[r²SCAN] NiRhAs6 [C2/m]: plasma frequency = 2.27 eV, rms Fermi velocity = 3.02 ×10⁵ m/s, resistivity times mean free path = 31.7 ×10⁻¹⁶ Ω m², lowest plasma frequency = 2.02 eV, highest plasma frequency = 2.40 eV, resistivity times mean free path along best axis = 26.7 ×10⁻¹⁶ Ω m²
[r2SCAN+SOC] TiC5H5Cl3 [P2_1/m, no. 11]: valence spin splitting = 0.00 meV, valence spin splitting coefficient α = 0.00 eV Å, conduction spin splitting = 0.00 meV, conduction spin splitting coefficient α = 0.00 eV Å
[HSE06] C16H18ClNO [P-1, no. 2]: calculated band gap = 3.92 eV
[r2SCAN+rVV10] KBr2Cl4 [I-42d]: site moments (Br) = 0.14 μB, site moments (Cl) = 0.10 μB
[r²SCAN] ScHf4Zr3N8 [R-3m]: field gradient Vzz (Sc) = -0.33 ×10²¹ V/m², field gradient's asymmetry (Sc) = 0.00, quadrupole coupling size (Sc) = 1.77 MHz, highest NQR line (Sc) = 0.379 MHz, field gradient Vzz (Zr) = 0.57 ×10²¹ V/m², field gradient's asymmetry (Zr) = 0.94
[r²SCAN] NaAcPdO3 [Immm]: field gradient Vzz (Na) = 1.01 ×10²¹ V/m², field gradient's asymmetry (Na) = 0.66, quadrupole coupling size (Na) = 2.54 MHz, highest NQR line (Na) = 1.36 MHz, field gradient Vzz (Ac) = -11.8 ×10²¹ V/m², field gradient's asymmetry (Ac) = 0.24
[r²SCAN] cobalt digermanide (CoGe2) [C2/m, no. 12]: formation energy = 0.04 eV/atom
[r²SCAN] Ca4ScSn3 [I4/mcm, no. 140]: resistivity times mean free path along worst axis = 392 ×10⁻¹⁶ Ω m²
[r²SCAN] huntite-type holmium aluminum borate: mean Bader charge (Ho) = 2.28 e, mean Bader charge (Al) = 2.61 e, mean Bader charge (B) = 2.43 e, mean Bader charge (O) = -1.65 e
[r²SCAN] Li2OsO4 [P-1, no. 2]: nearest neighbours (Os–O) = 1.81 Å, nearest neighbours (Li–O) = 1.92 Å
[r2SCAN+rVV10] Rb2MoS3 [P-1, no. 2]: electron density of states mass = 6.1 m_e, effective density of conduction states at 300 K = 3.8e+20 per cm³, distance to the next conduction band of its spin = 0.05 eV, hole mass = 4.7 m_e, hole density of states mass = 5.6 m_e, effective density of valence states at 300 K = 3.3e+20 per cm³
[r²SCAN] HfMn6Ga2Sn4 [P6/mmm, no. 191]: electrons per atom (filled shells, Hf 5d) = 3.1, band centre from the Fermi level (filled shells, Hf 5d) = -2.17 eV, electrons per atom (filled shells, Mn 3d) = 5.7, band centre from the Fermi level (filled shells, Mn 3d) = -2.90 eV, electrons per atom (filled shells, Ga 4s) = 1.2, band centre from the Fermi level (filled shells, Ga 4s) = -7.12 eV
[r²SCAN] YPt3Si [P4mm]: states at Fermi level with spin-orbit coupling = 0.46 per eV per atom, cohesive energy with spin-orbit coupling = 5.97 eV/atom
[r²SCAN] La8Ag2Sn [C2/m, no. 12]: formation energy = -0.27 eV/atom
[r2SCAN+U] Co6O5F7 [P1]: elastic constant (C24) = -22.0 GPa, elastic constant (C25) = -8.5 GPa, elastic constant (C26) = -16.2 GPa, elastic constant (C34) = 8.0 GPa, elastic constant (C35) = 10.8 GPa, elastic constant (C36) = 28.5 GPa
[r²SCAN] Ta4Ru5Zn [P4/mmm]: mean interband ε2 from 800 to 2500 nm = 32
[r²SCAN] RbBa2RuO5 [Immm, no. 71]: formation energy = -2.10 eV/atom
[HSE06] Ti2I3Br [Pmn2_1, no. 31]: calculated least direct gap = 2.67 eV, calculated band gap with spin-orbit coupling = 2.47 eV
[r2SCAN+rVV10] RaH2Cl4 [Fddd, no. 70]: electron mass (along b) = 0.37 m_e, electron mass (along a) = 0.43 m_e, electron mass (along c) = 0.93 m_e
[r²SCAN] HfZrN [P3m1]: net magnetic moment = 0.07 μB/atom
[r²SCAN] Ta6CoGa2 [P-62m, no. 189]: nearest neighbours (Ta–Co) = 2.46 Å, nearest neighbours (Ta–Ga) = 2.72 Å
[r²SCAN] YCuGa2 [Cmmm, no. 65]: field gradient Vzz (Y) = 1.82 ×10²¹ V/m², field gradient's asymmetry (Y) = 0.27, field gradient Vzz (Cu) = -0.94 ×10²¹ V/m², field gradient's asymmetry (Cu) = 0.26, quadrupole coupling size (Cu) = 5.02 MHz, highest NQR line (Cu) = 2.54 MHz
[r²SCAN] CaYPt [P-62m, no. 189]: states at the Fermi level per eV per atom of its element (Ca 3d) = 0.54, states at the Fermi level per eV per atom of its element (Y 4d) = 1.58, states at the Fermi level per eV per atom of its element (Pt 5d) = 0.18
[r²SCAN] Ti5Au6Zn [Immm, no. 71]: magnetisation = 0.32 T, spin polarisation at Fermi level = 29 %